{"compound": "Ni12GaTe20Cl3", "space_group": "P-3m1", "system": "metal: Li", "method": "r2SCAN+rVV10", "reduction potential vs. Li [V]": 2.69, "Li capacity of the first reduction step [mAh/g]": 14}
{"compound": "W3Ni4Pt2", "space_group": "C2/m", "system": "metal: Li", "method": "DFT (r2SCAN)", "reduction potential vs. Li [V]": 0.68, "Li capacity of the first reduction step [mAh/g]": 46}